Calculated properties

Q: What does HSE06 hybrid DFT give for F at a substitutional site (F_C) in diamond (carbon) (charge -1, spin 1, about C3v symmetry, nucleus: C with 4 C at 1.46 to 1.55 Å, 1.46 Å from the atom with the most spin, mean of 3 alike)?
A: The A_iso(¹³C) is -11.4 MHz, the dipolar part of the ¹³C hyperfine interaction, (A∥ − A_iso)/2 is 0.53 MHz, the site spin magnetisation (Voronoi-cell integration) is -0.007 electrons, the net s-electron spin within the atom's projector augmented-wave sphere is -0.004 electrons and the integrated p spin density inside the atomic PAW sphere is -0.015 electrons.